First-principles data

When HfZr2 (Cmcm, no. 63) is calculated with PBEsol, the ΔH_f is 0.00 eV/atom.